First-principles data

CuHgZn14 in P-6m2 | r2SCAN+rVV10 | shear elastic modulus: 36 GPa | Young modulus: 96 GPa
KCa11Sb6 in P4/nmm | r2SCAN+rVV10 | shear elastic modulus: 25 GPa | Young modulus: 61 GPa
AlBe3CuO5 in No. 186 | r2SCAN meta-GGA | shear elastic modulus: 126 GPa | Young modulus: 315 GPa
Mg5TeSe4 in I4/m | r2SCAN+rVV10 | shear elastic modulus: 44 GPa | Young modulus: 108 GPa
O6Th2Zr in No. 71 | r2SCAN meta-GGA | shear elastic modulus: 87 GPa | Young modulus: 230 GPa
C3Nb4Zn in No. 194 | r2SCAN meta-GGA | shear elastic modulus: 144 GPa | Young modulus: 354 GPa
AsNZr in No. 63 | r2SCAN meta-GGA | shear elastic modulus: 41 GPa | Young modulus: 108 GPa
ordered GaSb0.2As0.8 in No. 82 | r2SCAN+rVV10 | shear elastic modulus: 45 GPa | Young modulus: 111 GPa
ordered MgSe0.5S0.5 in No. 62 | r2SCAN meta-GGA | shear elastic modulus: 17 GPa | Young modulus: 46 GPa
KNi2P3Te2Zr4 in No. 166 | r2SCAN meta-GGA | shear elastic modulus: 52 GPa | Young modulus: 132 GPa
Nb10O23 in No. 12 | r2SCAN meta-GGA | shear elastic modulus: 60 GPa | Young modulus: 162 GPa
Al8FrLi3Sb4Te8 in No. 119 | r2SCAN+D4 | shear elastic modulus: 19 GPa | Young modulus: 49 GPa
CdSnO3 (cadmium metastannate) in No. 161 | r2SCAN meta-GGA | shear elastic modulus: 79 GPa | Young modulus: 207 GPa
Ba6Mg11F34 in P-1 | r2SCAN meta-GGA | shear elastic modulus: 38 GPa | Young modulus: 96 GPa
Ga37Ti9V9Zn17 in No. 71 | r2SCAN meta-GGA | shear elastic modulus: 69 GPa | Young modulus: 171 GPa
Ca6Ga2Ir in No. 189 | r2SCAN meta-GGA | shear elastic modulus: 19 GPa | Young modulus: 48 GPa